Simulation summary

AlAs(100) (F-43m)/SiO<sub>2</sub>(001) (I-42d) interface, coincidence cell 2; r2SCAN+rVV10 with HSE06 band edges; E<sub>v</sub>(AlAs) - E<sub>v</sub>(SiO<sub>2</sub>) 4.27 eV; E<sub>c</sub>(AlAs) - E<sub>c</sub>(SiO<sub>2</sub>) -1.57 eV
Fm-3m Al(111) on P63/mmc WS2(0001); r2SCAN+rVV10 with HSE06 band edges (remark: this method failed a lab check: a barrier's change between two metals on one substrate); Schottky barrier height for electrons 0.518 eV; Schottky barrier height for holes 0.986 eV
MgBr2 on SbI3; r2SCAN+rVV10; interlayer binding energy 8.70 meV Å⁻²; interlayer distance d 3.72 Å; interface dipole barrier -0.0332 eV
Ba<sub>2</sub>PdF<sub>6</sub>(100) (Cmce)/Ge(100) (Fd-3m) interface; r2SCAN+rVV10 with HSE06 band edges; E<sub>v</sub>(Ba<sub>2</sub>PdF<sub>6</sub>) - E<sub>v</sub>(Ge) -3.37 eV; E<sub>c</sub>(Ba<sub>2</sub>PdF<sub>6</sub>) - E<sub>c</sub>(Ge) -0.0156 eV
film of Cu(111) (Fm-3m) on Cd<sub>2</sub>GeAs<sub>4</sub>(100) (Pnma), coincidence cell 4; r2SCAN+rVV10 (remark: this method failed a lab check: work of separation); work of separation 1.70 J/m²
3C-Ag(110) on orthorhombic Ag2BaSnSe4(010), fit 3; r2SCAN+rVV10; shortest distance across the interface 2.58 Å; potential step due to the interface dipole -0.829 eV
film of PtCoO<sub>2</sub>(0001) (R-3m) on Y<sub>2</sub>Si<sub>2</sub>O<sub>7</sub>(010) (C2/m); r2SCAN+rVV10; shortest distance across the interface 2.08 Å; potential step due to the interface dipole 2.60 eV
P4/mmm MnAl(101) on C2/m Al2O3(100), fit 2; r2SCAN+rVV10 with HSE06 band edges (remark: this method failed a lab check: a barrier's change between two metals on one substrate); Schottky barrier height for electrons 2.54 eV; Schottky barrier height for holes 4.10 eV